{"compound": "gaseous WOI⁺", "system": "cation of: iodooxotungsten", "method": "ωB97M-V//ωB97X-D3(BJ)", "spin degeneracy of the electronic ground state": 3}
{"compound": "gaseous Cd(OH)", "method": "ωB97M-V//PBE0-D3(BJ)", "ground-spin-state multiplicity": 2}
{"compound": "gaseous Ru(iPrCp)2", "method": "ωB97M-V//PBE0-D3(BJ)", "ground-spin-state multiplicity": 1}
{"compound": "gaseous MoO(acac)", "system": "name: (acetylacetonato)oxomolybdenum", "method": "ωB97M-V//ωB97X-D3(BJ)", "remark": "a ground state's spin is unsure", "spin degeneracy of the electronic ground state": 2}
{"compound": "gaseous V(NMe2)2", "system": "name: bis(dimethylamido)vanadium", "method": "ωB97M-V//ωB97X-D3(BJ)", "spin degeneracy of the electronic ground state": 4}
{"compound": "gaseous Mo(MeCp)(CO)2(NO)", "method": "ωB97M-V//PBE0-D3(BJ)", "ground-spin-state multiplicity": 1}
{"compound": "gaseous Al(tBu)2⁺", "system": "cation of: bis(tert-butyl)aluminium", "method": "ωB97M-V//ωB97X-D3(BJ)", "spin degeneracy of the electronic ground state": 1}
{"compound": "gaseous TiF2(NH2)⁺", "system": "cation of: amidodifluorotitanium", "method": "ωB97M-V//ωB97X-D3(BJ)", "spin degeneracy of the electronic ground state": 1}
{"compound": "gaseous Ru(CO)(CNMe)⁺", "system": "cation of: carbonyl(methyl isocyanide)ruthenium", "method": "ωB97M-V//ωB97X-D3(BJ)", "spin degeneracy of the electronic ground state": 2}
{"compound": "gaseous PH(SiH3)⁺", "system": "rearranged, cation of: hydrido(silyl)phosphorus", "method": "ωB97M-V//ωB97X-D3(BJ)", "spin degeneracy of the electronic ground state": 1}
{"compound": "gaseous Si(OEt)", "system": "name: ethoxosilicon", "method": "ωB97M-V//ωB97X-D3(BJ)", "spin degeneracy of the electronic ground state": 2}
{"compound": "gaseous Rh(PF3)2⁺", "system": "cation of: bis(trifluorophosphine)rhodium", "method": "ωB97M-V//ωB97X-D3(BJ)", "spin degeneracy of the electronic ground state": 1}
{"compound": "gaseous GeMeCl", "system": "name: chloro(methyl)germanium", "method": "ωB97M-V//ωB97X-D3(BJ)", "spin degeneracy of the electronic ground state": 1}
{"compound": "gaseous Ir(CO)4", "method": "ωB97M-V//PBE0-D3(BJ)", "ground-spin-state multiplicity": 2}
{"compound": "gaseous InCl(OMe)⁺", "system": "cation of: chloro(methoxo)indium", "method": "ωB97M-V//ωB97X-D3(BJ)", "spin degeneracy of the electronic ground state": 1}
{"compound": "gaseous InHI⁺", "system": "cation of: hydridoiodoindium", "method": "ωB97M-V//ωB97X-D3(BJ)", "spin degeneracy of the electronic ground state": 1}